Simulation summary

formula	symmetry	method	result
trigonal Al2BP3	P3m1	PBEsol	density 2.501 g/cm^3; average nearest-neighbor distance ⟨d_NN⟩ 2.168 Å; a-axis lattice constant 3.637 Å; length of lattice vector c 9.142 Å; average P-site bond length (first coordination sphere) 2.235 Å
hexagonal S4TaW	P-6m2	rev-vdW-DF2	density 7.289 g/cm^3; average nearest-neighbor distance ⟨d_NN⟩ 2.446 Å; a-axis lattice constant 3.247 Å; length of lattice vector c 12.30 Å; mean S-site bond distance (CN = 3) 2.446 Å
rhombohedral Mn2O6SnTi	R3	PBE	density 5.400 g/cm^3; average nearest-neighbor distance ⟨d_NN⟩ 2.011 Å; a-axis lattice constant 5.310 Å; length of lattice vector c 14.07 Å; mean Ti-site bond distance (CN = 6) 2.013 Å
monoclinic Ge3PdPt3Si	Pm	PBEsol	density 12.33 g/cm^3; average nearest-neighbor distance ⟨d_NN⟩ 2.469 Å; a-axis lattice constant 5.696 Å; unit-cell parameter b 3.647 Å; length of lattice vector c 6.078 Å; lattice angle β of the conventional cell 90.07 deg